Computed values

the transition state of the gas-phase protolysis ZrCl4 + CH3C(O)OH → Zr(CH3C(O)O)Cl3 + HCl (singlet path) was studied in ωB97X-D3(BJ), where its bond-breaking Zr···Cl distance equals 2.77 Å, its Zr-Cl Mayer bond order (breaking bond) equals 0.39, its bond-breaking H···O distance equals 1.60 Å, its H-O Mayer bond order (breaking bond) equals 0.12, its length of the forming Zr–O bond equals 2.08 Å and its MBO of the forming Zr–O bond equals 0.82.